Simulation summary

Within rev-vdW-DF2, the reaction Ir(CO)3* → Ir(CO)2* + CO* on Ir(100) is found to have an Ir-C separation at the saddle point for the dissociating bond of 2.49 Å, a magnitude of the imaginary vibrational wavenumber at the saddle point, slab kept rigid of 128 cm^-1, a q_Bader(ads) at the TS of -0.07 e and a ZPE(TS) − ZPE(reactant state) of -0.01 eV.